Computed values

formula & space group & case & theory & remark & result \\
\hline
NiAl(110)/1L Bi$_2$Te$_3$ contact & - & - & r²SCAN+rVV10 with HSE06 band edges & the sheet didn't stay whole; this method failed a lab check: a barrier's change between two contacts, against spectra & n-type Schottky barrier -0.813 eV; p-type Schottky barrier 1.25 eV \\
KErO2 & R-3m & interstitial K, in the growth that favours it most & r²SCAN with HSE06 band edges & further charges may be stable & formation energy (charge +1, Fermi level at VBM) -0.38 eV \\
CuGaTeS & Cc, No. 9 & - & GW (G0W0@r²SCAN) & - & computed min. direct gap 1.62 eV; computed E$_{gap}$ with SO coupling 1.59 eV; computed smallest direct gap including spin–orbit coupling (SOC) 1.59 eV \\
RhPt2Cu & R-3m & - & r2SCAN & - & magnetic ordering (Curie) temperature 172 K; magnetic ordering temperature in the mean-field approximation 233 K; Curie–Weiss temperature 233 K; width of the magnon spectrum 194 meV \\
Bi$_4$Te$_5$S & Cm, No. 8 & free holes & HSE06 + spin-orbit coupling & - & Seebeck coefficient α for a doping density of 1e+21/cm³ at room temperature 33 μV K⁻¹ \\
Fe$_2$IrPt$_8$ & C2/m, No. 12 & 193Ir Mössbauer parameters & r2SCAN & - & Mössbauer quadrupole splitting of iridium -0.34 mm/s; principal EFG component V$_{zz}$ at the Ir site -2.17 ×10²¹ V/m²; η of the EFG at Ir 0.15 \\
Ce$_2$PaO$_6$ & P$\bar{3}$m1, No. 164 & - & HSE06 & - & computed band gap 0.24 eV \\
Zn$_2$SiO$_4$ & I$\bar{4}$2d, No. 122 & free holes & HSE06 + spin-orbit coupling & The holes are so heavy that they may hop rather than move in bands, which the calculation assumes & Seebeck coefficient α for a doping density of 1e+18/cm³ at 600 K 865 μV K⁻¹; Seebeck coefficient α for a doping density of 1e+19/cm³ at 600 K 667 μV K⁻¹; Seebeck coefficient α for a doping density of 1e+20/cm³ at 600 K 468 μV K⁻¹; Seebeck coefficient α for a doping density of 1e+21/cm³ at 600 K 270 μV K⁻¹ \\
Ni$_2$IrTe$_6$ & C2/m, No. 12 & - & r²SCAN+rVV10 & - & principal EFG component V$_{zz}$ at the Ir site 10.6 ×10²¹ V/m²; η of the EFG at Ir 0.36; modulus of the iridium nuclear quadrupole coupling e²Qq/h 208 MHz; max. NQR freq. (Ir) 106 MHz \\
Fe$_6$Co & C2/m, No. 12 & - & r2SCAN & - & elastic stiffness constant C$_{25}$ -8.3 GPa; elastic stiffness constant C$_{35}$ -23.1 GPa \\
Dion–Jacobson CsBa$_2$Nb$_3$O$_{10}$ & - & - & r²SCAN + spin-orbit coupling & - & undoped Seebeck coefficient at 900 K in the density-of-states scattering model -1070 μV K⁻¹ \\
ThIrIn5 & P4/mmm & - & r2SCAN & - & modulus of the iridium nuclear quadrupole coupling e²Qq/h 28.2 MHz; max. NQR freq. (Ir) 14.1 MHz \\
ScMn2Pd8 & C2/m & - & r²SCAN + spin-orbit coupling & - & m$_{orb}$(Mn) for M ∥ b 0.016 μB; manganese orbital moment m$_{orb}$ for the [−0.21 0 1] spin direction 0.015 μB \\
BaAuP & P63/mmc & - & r²SCAN + spin-orbit coupling & The undoped crystal's own electrons and holes change the coefficient by 10 μV/K or more up to 10²⁰ per cm³ at 300 K, up to 10²⁰ at 600 K and up to 10²⁰ at 900 K, and the second set's often at heavier doping and lower temperature too. Those values, of which some even have their sign reversed, hang on the overlap, and on giving electrons and holes the same relaxation time. r2SCAN can close a real gap & undoped Seebeck coefficient at room temperature in the density-of-states scattering model -3 μV K⁻¹ \\
K$_2$PbMnBr$_6$ & R$\bar{3}$, No. 148 & - & r²SCAN + spin-orbit coupling & - & manganese orbital moment m$_{orb}$ for the [1 −0.61 −0.20] spin direction 0.014 μB; manganese orbital moment m$_{orb}$ for the [1 0.83 0.34] spin direction 0.014 μB \\
Ca$_2$AuSb & Fm$\bar{3}$m, No. 225 & - & GW (G0W0@r²SCAN) & - & computed min. direct gap 0.57 eV; computed E$_{gap}$ with SO coupling 0.18 eV; computed smallest direct gap including spin–orbit coupling (SOC) 0.18 eV \\
LuCoSi & Pnma, No. 62 & - & r²SCAN + spin-orbit coupling & - & MAE density 0.31 MJ/m³; MAE 0.092 meV per magnetic atom \\
Ca$_2$Pt$_4$Zn$_3$Al & P$\bar{4}$m2, No. 115 & - & r2SCAN & - & modulus of the aluminum nuclear quadrupole coupling e²Qq/h 0.209 MHz; max. NQR freq. (Al) 0.063 MHz \\
a-Nb$_{0.9}$Zr$_{0.1}$O$_{2.45}$/1L WSe$_2$ heterojunction & - & - & r2SCAN & a learned potential made the glass; this method failed its lab check & dielectric film density 4.006 g/cm3; relative permittivity of the insulating film at optical frequencies 4.202 \\
Ta$_4$AuAlC$_2$ & P$\bar{6}$m2, No. 187 & 197Au Mössbauer parameters & r2SCAN & - & Mössbauer quadrupole splitting of gold -4.15 mm/s; principal EFG component V$_{zz}$ at the Au site -39.1 ×10²¹ V/m²; η of the EFG at Au 0.00 \\
ZrFe$_5$B$_2$ & Immm, No. 71 & - & r²SCAN + spin-orbit coupling & - & m$_L$(Zr) with spins along the a direction -0.020 μB; m$_L$(B) with spins along the a direction -0.003 μB; local orbital moment on Zr for spin quantisation along the c axis -0.020 μB; local orbital moment on B for spin quantisation along the c axis -0.003 μB \\
BaAgAuTe$_2$ & Cmme, No. 67 & 197Au Mössbauer parameters & r²SCAN+rVV10 & - & Mössbauer quadrupole splitting of gold -3.95 mm/s; principal EFG component V$_{zz}$ at the Au site -35.8 ×10²¹ V/m²; η of the EFG at Au 0.51 \\
HgCd7Te8 & F-43m & Mn on Cd's site, site 24g at 0.0 0.25 0.25, in the growth that favours it most & r²SCAN+rVV10 with HSE06 band edges & - & formation energy (charge 0, Fermi level at VBM) 0.08 eV \\
Li$_2$SrSiO$_4$ & P3$_1$21, No. 152 & - & r2SCAN & signs depend on the cell's orientation & electronic EO coefficient r$_{41}$^el 0.00 pm/V; electronic EO coefficient r$_{11}$^el -0.09 pm/V \\
AgPtF$_6$ & C2/c, No. 15 & - & r²SCAN shifted to the HSE06 gap & - & direct contribution to the absorption coefficient at 589 nm 41 per μm \\
anti-Ruddlesden-Popper Ca$_4$Sb$_2$O & - & - & HSE06 + spin-orbit coupling & - & intrinsic electrical conductivity in the a direction divided by the relaxation time at 600 K 8.7e-06 ×10¹⁸ per Ω m s; ratio of c-axis electrical conductivity to relaxation time at 600 K without doping 3.4e-06 ×10¹⁸ per Ω m s \\
NbPd$_9$Au$_2$ & P4/mmm, No. 123 & 197Au Mössbauer parameters & r2SCAN & - & Mössbauer quadrupole splitting of gold 0.27 mm/s; principal EFG component V$_{zz}$ at the Au site 2.54 ×10²¹ V/m²; η of the EFG at Au 0.00 \\
HfAuZn & P-6m2 & 197Au Mössbauer spectrum & r2SCAN & - & Mössbauer quadrupole splitting of gold 3.28 mm/s; principal EFG component V$_{zz}$ at the Au site 30.9 ×10²¹ V/m²; η of the EFG at Au 0.00 \\
CsEuI$_3$ & P4/mbm, No. 127 & - & r²SCAN+U & - & Curie–Weiss temperature -11 K \\
WMoSe$_4$ & P$\bar{3}$m1, No. 164 & - & HSE06 + spin-orbit coupling & - & intrinsic electrical conductivity in the a direction divided by the relaxation time at 600 K 4.9e-05 ×10¹⁸ per Ω m s; ratio of c-axis electrical conductivity to relaxation time at 600 K without doping 5.8e-06 ×10¹⁸ per Ω m s; ratio of c-axis electrical conductivity to relaxation time at 900 K without doping 0.00060 ×10¹⁸ per Ω m s \\
TiFe$_2$P$_2$ & P$\bar{3}$m1, No. 164 & - & r²SCAN + spin-orbit coupling & - & MAE density 0.35 MJ/m³; MAE 0.074 meV per magnetic atom \\
fergusonite LaNbO4 & C2/c & interstitial Nb, in the growth that favours it most & r²SCAN with HSE06 band edges & - & formation energy (charge +5, Fermi level at VBM) -13.49 eV; formation energy (charge +4, Fermi level at VBM) -10.90 eV; formation energy (charge +3, Fermi level at VBM) -8.04 eV; formation energy (charge +2, Fermi level at VBM) -4.64 eV; formation energy (charge +1, Fermi level at VBM) -1.06 eV; formation energy (charge 0, Fermi level at VBM) 3.24 eV \\